Computed values

## wurtzite AlN (P63mc), C on N's site, charge +2, spin 1/2, about Cs symmetry, nucleus: Al with 3 N at 1.85 to 1.88 Å and 1 C at 1.95 Å, 1.95 Å from the atom with the most spin
PBEsol on HSE06 geometries results
remark: this charge is never the stable one; the ground state is unsure
²⁷Al quadrupolar coupling constant: 4.93 MHz
atomic spin population (Voronoi partitioning): 0.007 electrons

## alpha-Al2O3 (R-3c), interstitial Fe, charge 0, spin 1, about S6 symmetry, nucleus: Al with 6 O at 1.87 to 2.05 Å and 1 Fe at 2.13 Å, 2.13 Å from the atom with the most spin, mean of 2 alike
r2SCAN on HSE06 geometries results
²⁷Al quadrupolar coupling constant: -10.9 MHz
atomic spin population (Voronoi partitioning): -0.026 electrons